DFT results

crystal  system  method  remark  transition-state energy referenced to the vapour-phase reactant [eV]
MoCl5* → MoCl4* + Cl* on Mo(321) precovered with 7.2 CO/nm²  surface cell area 1.11 nm²  rev-vdW-DF2  this method missed its lab check on clean surfaces' barriers; the layer rearranges into a higher form than its reference, and a lower one may exist; any barrier to entering the layer is left out  -4.25
HCOOH* dissociation to COOH* and H* on the Ru(10-15) surface with 1.8 preadsorbed EtCp ligands per nm²  surface cell area 1.69 nm²  rev-vdW-DF2  this method missed its lab check on clean surfaces' barriers; any barrier to entering the layer is left out; the saddle is mainly another motion than the bond's breaking  -1.17